DFT results

- SrAuAs (P63/mmc): DFT-r2SCAN formation enthalpy -1.1 eV/atom
- Al2SnSi2 (Pmm2): DFT-r2SCAN formation enthalpy 0.1 eV/atom
- SrSiH6 (C2/c): DFT-r2SCAN magnetization M 0.0 μB/atom
- CsScO2 (I-42d): diffusion Monte Carlo on cohesion (with LDA's fixed nodes) DMC cohesive energy 5.43 eV/atom
- Cu2Ni5O8 (P4/mnc): r²SCAN+U maximal altermagnetic spin-splitting energy 0.14 eV, mean altermagnetic band splitting 0.018 eV, stabilization energy of the best altermagnetic state over the best non-altermagnetic state 3.1 meV per magnetic atom
- YMnB (Cmcm): r²SCAN+rVV10 average volume per atom 17 Å3/atom
- Mg3Al3N5 (P1): DFT-HSE06 formation enthalpy -1.1 eV/atom
- TiPd2Cu (P4/mmm): DFT (LDA) shear modulus of elasticity 32 GPa, Young's modulus E 91 GPa
- Cu3Co3Se8 (R-3m): DFT-r2SCAN magnetization M 0.0 μB/atom
- AuAlWO6 (Pbcm): DFT-r2SCAN calculated direct band gap 1.71 eV
- CuCdO2 (Cmme): r²SCAN+U magnetization M 0.0 μB/atom
- Ni3PdSb3 (R-3m): r²SCAN+rVV10 mass per unit volume 9.07 g/cm³, E_hull (compound itself excluded from the hull) 43 meV atom⁻¹, cohesive energy 4.19 eV/atom, DOS(E_F) 0.54 per eV per atom
- LiFe3Al4 (I4/mmm): DFT-PBEsol average volume per atom 12 Å3/atom
- Cd3TeO5 (P21/c): r²SCAN+rVV10 magnetization M 0.0 μB/atom
- Li3FeN2 (lithium iron nitride) (I-42d): DFT-r2SCAN bulk modulus B 104 GPa
- TaPd2Ge3 (P21/m): DFT-r2SCAN magnetization M 0.0 μB/atom
- Cr2IrSe5 (C2/c): r²SCAN+rVV10 magnetization M 0.0 μB/atom
- SbAsS3 (P21/c): r²SCAN+rVV10 energy of exfoliation 18.7 meV/Å^2, ionisation energy of a free-standing layer 5.93 eV, isolated-layer net areal moment density m/A 0 μB per nm², calculated difference between the minimum direct gap and the fundamental band gap of the freestanding monolayer 0.14 eV, calculated bandgap difference ΔE_g (isolated layer minus bulk crystal) 0.47 eV
- Mn5Si3C (P63/mcm), double counting: fixed, bands: r2scan, kelvin: 600: r²SCAN+DMFT at 600 K with a fixed double counting, paramagnetic paramagnetic DMFT band gap 0.0 eV, long-time local moment from DMFT 0.80 μB
- Ba2SbI (R-3m): DFT-HSE06 calculated direct band gap 1.68 eV
- NbSn2Bi (C2/m): r²SCAN+rVV10 average volume per atom 25 Å3/atom
- FeVO3 (R3c), transition: Néel: HSE06 fit to orders mean-field Néel temperature T_N from HSE06 energy mapping 579 K, HSE06 Weiss constant from a fit to ordered spin states -779 K
- SrSn2O5 (Pnma): r²SCAN+rVV10 mass per unit volume 6.51 g/cm³, E_hull (compound itself excluded from the hull) 34 meV atom⁻¹, cohesive energy 5.19 eV/atom
- Na2Mg6(CO3)7 (P-62c): DFT-HSE06 formation enthalpy -2.0 eV/atom